compound  symmetry  theory  result
CaPdAsO₆  P312  r2SCAN meta-GGA  root mean square atomic displacement (O, ∥ c, 298 K) 0.090 Å; √⟨u_⊥c²⟩ of O at 298 K 0.082 Å
GdCuO₃  Pnma  r2SCAN meta-GGA  magnetization M 0.00 μB/atom